## amorphous In-Ga-Zn oxide (In:Ga:Zn = 2:1:1), Zn atom (bonded to 3 O; 3.90 Å from the defect) at an O vacancy holding one H (charge -1; as H on metal; the missing O was bonded to 1 In, 1 Ga and 1 Zn; nearest metals Ga at 1.5 Å, In at 1.9 Å, Zn at 2.4 Å, Ga at 3.4 Å and Ga at 3.6 Å)
HSE06 on r2SCAN geometries results
remark: such values missed their lab check; a learned potential made the glass; it may ionize in a larger cell; metals trap two of the electrons, and in HSE06 such forms are almost never as stable as charge +1
zinc-67 quadrupolar coupling C_Q: 52.1 MHz

## N out-diffusion at Al-terminated RuAl(100), nitrogen overlayer of 9.8 atoms/nm² (7 per cell), most loosely bound atom migrating from its most stable interstitial site in the top 2.15 Å to its most stable adsorption site, others left adsorbed
BEEF-vdW on rescaled rev-vdW-DF2 geometries results
remark: not checked against measurements; not the effective barrier, as the route passes a lower minimum that would trap the atom
energy of the saddle point relative to the starting site, without zero-point energy: 1.92 eV

## Mg/GaN(10$\bar{1}$0) (single adatom, bare surface), not reacted with the substrate
DFT (PBEsol) results
remark: the same calculation in r2SCAN+rVV10 missed its lab check; the intact adatom is only metastable
−E$_{ads}$, relative to the free atom (positive for stable adsorption): 1.66 eV

## (CH$_3$)$_3$CN-elimination step of adsorbed Mo((CH$_3$)$_3$CN)2(N(CH$_3$)$_2$)2 on Mo(321) at an Si areal density of 5.4 nm⁻², yielding Mo((CH$_3$)$_3$CN)(N(CH$_3$)$_2$)2* and (CH$_3$)$_3$CN*, lateral cell area: 1.67 nm²
harmonic transition-state theory on optB88-vdW//rev-vdW-DF2 results
remark: the same calculation in rev-vdW-DF2 missed its lab check on clean surfaces' barriers; may be too fast, as any rise to the separated fragments isn't counted
log₁₀ of the forward rate constant k$_f$ (s⁻¹) at 200 °C: 5.3
log₁₀ of the forward rate constant k$_f$ (s⁻¹) at 300 °C: 6.8
log₁₀ of the forward rate constant k$_f$ (s⁻¹) at 400 °C: 7.8
log10 of the probability of reaction per surface impingement from the gas at 300 °C: 0.0

## MgO, complex formed by F on the O site and Sc on the Mg site (F$_\text{O}$–Sc$_\text{Mg}$), charge +1, spin 1/2, about C2v symmetry, nucleus: O with 5 Mg at 2.04 to 2.13 Å and 1 Sc at 2.20 Å, 2.2 Å from the atom with the most spin, mean of 2 alike
r2SCAN on HSE06 geometries results
remark: in a test radical the isotropic part was over 25% off the all-electron value
isotropic ¹⁷O hyperfine constant A$_{iso}$: -4.89 MHz
¹⁷O anisotropic hfi parameter (A∥ − a)/2: -4.78 MHz

## argutite (GeO$_2$), In on the Ge site (In$_\text{Ge}$), charge state -1
PBEsol (partly with r2SCAN force constants) + T-matrix results
remark: not checked against measurements; the defect's scattering is probably a little low; a charged defect's resonance can depend on the cell's size
first (lowest) phonon-scattering resonance frequency, from phase shifts, whether sharp or broad: 3.1 THz

## fluorinated α-Al$_2$O$_3$(0001), θ(F) = 10.2 nm⁻², reaction Al* + 3 F* + 2 CH3SH(g) → Al vacancy + AlF(SCH3)2(g) + 2 HF(g) at a top Al atom (originally bonded to 3 F and 3 O), after surface restructuring, in a cell of 1.37 nm²
rev-vdW-DF2//r2SCAN+rVV10 results
remark: r2SCAN+rVV10 missed its lab check on which materials etch; the surface has many rebuilt forms, and lower ones may exist
net reaction energy per atom removed: 5.54 eV

## HfZrO4 in Pc, Sc on Hf's site next to interstitial H, an ordered alloy, in its lowest form at each charge
r2SCAN meta-GGA results
remark: the supercell may bias an open shell's anisotropy; not checked against measurements
lowest principal value of the elastic dipole tensor for q = +1, E$_F$ = E$_{VBM}$ (positive = expansive): -2.1 eV
intermediate principal value of the force dipole tensor (elastic dipole, positive for dilation of the crystal) in the +1 charge state, E$_F$ at the valence band top: 4.3 eV
largest principal elastic dipole component, q = +1, Fermi level referenced to and set at the VBM (positive sign for lattice dilation): 6.1 eV